{"formula": "monoclinic InGaZnO₄", "sg": "P2/m", "case": "P_O, Ga and Zn ordered in rows, charge -1, on the O site with 1 Zn at 1.98 Å and 3 In at 2.15 to 2.17 Å, atom: Zn with 4 O at 2.00 to 2.10 Å and 1 P at 2.17 Å, 2.2 Å from the defect", "xc": "r²SCAN ΔSCF", "remark": "such values missed their lab check, which had only other elements", "Zn 2p core-level shift relative to the perfect crystal [eV]": -0.25, "Zn 2p initial-state CLS vs. defect-free bulk [eV]": 0.39, "final-state contribution to the Zn 2p core-level shift relative to the perfect crystal [eV]": -0.64}